Simulation summary

Q: What does HISS give for AgAl (Fmm2)?
A: The density of states within about 0.4 eV of the Fermi level is 0.291 states/eV per atom.